Crystal	Case	Theory	Remark	Result
cubic Y2O3	Al–H defect pair (Al_Y–H_i), charge +2, spin 1/2, on the Y site with 6 O at a mean 2.28 Å, about C1 symmetry, nucleus: O with 3 Y at 2.25 to 2.35 Å, with the most spin	DD-PBE0 on HSE06 geometries	-	Fermi contact hyperfine coupling a_iso of ¹⁷O -43.6 MHz; axial component of the ¹⁷O hyperfine tensor, (A∥ − A_iso)/2 -125 MHz; oxygen-17 quadrupole coupling constant (QCC) -15.1 MHz; spin-up minus spin-down electron count in the atom's Voronoi cell 0.853 electrons
the gas-phase ligand exchange Sc(C2H5)Br2 + Zn(C2H5)2 → Sc(C2H5)2Br + Zn(C2H5)Br	-	r2SCAN-D4//ωB97X-D3(BJ)	not checked against measurements	enthalpy of reaction at 298 K 48.5 kJ mol⁻¹